Simulation summary

Calculations on V4CaSr3O12 (space group #139) (double counting: following, kelvin: 600) with PBEsol+DMFT at 600 K, paramagnetic yield a band gap of the paramagnetic state from DMFT of 0.0 eV, a ratio of the DMFT effective mass to the band mass of 1.6, a Sommerfeld coefficient γ per formula unit from DMFT of 32.7 mJ/(mol K²), a max. long-lived local moment m_z (DMFT, PM phase) of 0.4 μB and a largest equal-time local moment along one axis in DMFT of 1.57 μB. With PBEsol+DMFT at 600 K with a fixed double counting, paramagnetic, we obtain for L12 Pt3Ni (space group #221) (double counting: fixed, kelvin: 600) a band gap of the paramagnetic state from DMFT of 0.0 eV, a ratio of the DMFT effective mass to the band mass of 1.7, a Sommerfeld coefficient γ per formula unit from DMFT of 28.3 mJ/(mol K²), a max. long-lived local moment m_z (DMFT, PM phase) of 0.5 μB and a largest equal-time local moment along one axis in DMFT of 1.08 μB. With PBEsol+DMFT at 600 K with U = 4 eV, paramagnetic, we obtain for MnLiS2 (space group #12) (u: 4.0, kelvin: 600) a band gap of the paramagnetic state from DMFT of 0.5 eV, a max. long-lived local moment m_z (DMFT, PM phase) of 4.0 μB and a largest equal-time local moment along one axis in DMFT of 4.06 μB. With PBEsol+DMFT at 600 K, paramagnetic, we obtain for PtCo2S3 (space group #131) (double counting: following, kelvin: 600) a band gap of the paramagnetic state from DMFT of 0.9 eV, a max. long-lived local moment m_z (DMFT, PM phase) of 2.6 μB and a largest equal-time local moment along one axis in DMFT of 2.72 μB.